When gaseous SiCl2(OEt) (name: dichloro(ethoxo)silicon) is calculated with ωB97M-V//ωB97X-D3(BJ), the weight of Si-centered 3p orbitals in the vertical-ionization hole orbital is 30 %, the weight of Si-centered 3s orbitals in the vertical-ionization hole orbital is 26 %, the weight of Cl-centered 3p orbitals in the vertical-ionization hole orbital is 25 %, the weight of O-centered 2p orbitals in the vertical-ionization hole orbital is 11 %, the hole-orbital weight outside the occupied free-atom shells (vertical ionization) is 6 % and the root-mean-square orbital radius r<sub>rms</sub> of the electron removed by vertical ionization is 1.8 Å.
We ran HSE06-D3(BJ)//r²SCAN+rVV10 on the etch step *ZrF4 + HCl(g) → *ZrF4-Cl + H (on 1 O) (HCl splitting its H-Cl bond) on fluorinated monoclinic ZrO2(-111), with 18.0 F per nm² (at a site with one Zr that starts bonded to O at 1.97, O at 1.99, O at 2.24, F at 2.02, F at 2.07, F at 2.16 and F at 2.36 Å, 1.33 nm² cell) (remark: not checked against measurements; a lower path may exist; the saddle may be that of another motion; the surface is metastable, as it has a lower form) and found that its reaction barrier measured from the adsorbed initial state is 1.49 eV, its E<sub>TS</sub> (relative to separated reactants) is 1.04 eV and its overall forward barrier (maximum energy rise between any two states in reaction order) is 1.50 eV.
We ran HSE06 on r²SCAN geometries on a Zn atom (neighbours O at 1.92, 1.99 and 2.06 Å; H at 1.66 Å; nearest metal Zn at 3.21 Å; 1.66 Å from the defect) at an O vacancy holding one H (charge -1; as H on metal; the missing O was bonded to 1 In, 1 Ga and 2 Zn; nearest metals Zn at 1.9 Å, Ga at 1.9 Å, In at 2.3 Å, Zn at 2.4 Å and Ga at 3.5 Å) in amorphous InGaZnO4 of low density (5.53 g/cm³) (remark: such values missed their lab check; a learned potential made the glass; it may ionize in a larger cell; metals trap two of the electrons, and in HSE06 such forms are almost never as stable as charge +1) and found that its nuclear quadrupole coupling constant C_Q of ⁶⁷Zn is -14.4 MHz and its η<sub>Q</sub> is 0.46.
We ran HSE06 on r²SCAN geometries on Ca on In's site at the inversion domain boundary of the type IDB* on (10-10) in InN [P63mc] (charge -1) (remark: not checked against measurements) and found that its ΔE<sub>seg</sub> (site adjacent to the fault plane, nearest position, negative = segregation favored) is -0.086 eV.